compound; symmetry; system; theory; remark; result
HfVBr6; P-31m; neutral Li_i, 24-atom cell, from the pure elements; rev-vdW-DF2; -; energy of formation -1.52 eV
AlB2 (11-20); P6/mmm; 7.5 Å film; HSE06 hybrid DFT; -; electronic DOS in a window of about ±0.2 eV centered on the Fermi energy 0.146 states/eV per atom
Sr2MgRhO6; R-3; Cl_O, 1 in 18; DFT (PBEsol); "not the ground state; doubtful"; "electronic DOS in a window of about ±0.4 eV centered on the Fermi energy 0.409 states/eV per atom; spin polarisation in the vicinity of the Fermi level -10.62 %; total magnetization of the cell 2.577 μB; largest single-site spin moment (m_max) 1.077 μB"
LaCuIn2; -; slab cut parallel to the (001) plane, about 11 Å thick (on the ordered crystal's own axes), with Al for the outermost In; r2SCAN meta-GGA; -; electron work function 4.02 eV
Sc4SbTe3 (100); I4/mmm; 5.8 Å film; DFT-LDA; -; electron work function 4.03 eV
YAsTe; P4/nmm; -; r2SCAN meta-GGA; -; electronic DOS in a window of about ±0.4 eV centered on the Fermi energy 0.312 states/eV per atom
CoPtCu12; R-3; -; HSE12s; not the ground state; "electronic DOS in a window of about ±0.4 eV centered on the Fermi energy 0.237 states/eV per atom; spin polarisation in the vicinity of the Fermi level -2.65 %; largest single-site spin moment (m_max) 2.035 μB"
MnFe3Co4Ni8; Pmm2; Al_Ni (site 6 of 8), 6.25% Al; r2SCAN meta-GGA; -; "electronic DOS in a window of about ±0.4 eV centered on the Fermi energy 0.598 states/eV per atom; spin polarisation in the vicinity of the Fermi level -49.20 %; total magnetization of the cell 48.06 μB; largest single-site spin moment (m_max) 3.604 μB"
GaF3; -; slab cut parallel to the (10-10) plane, about 7 Å thick; DFT (PBEsol); -; valence band maximum below the vacuum level 9.66 eV
Sc2Ir3Sn2; R3m; neutral Sc_Sn (7-fold site), 28-atom cell; DFT-LDA; -; electronic DOS in a window of about ±0.4 eV centered on the Fermi energy 0.451 states/eV per atom
Ti6In2N (111); Fm-3m; 19.1 Å film; DFT (PBEsol); -; electron work function 4.51 eV
La2Nb2O5S2; I4/mmm; N_O (4-fold site), 10% N; HSE06 hybrid DFT; doubtful: the cell isn't fully relaxed; electronic DOS in a window of about ±0.4 eV centered on the Fermi energy 0.187 states/eV per atom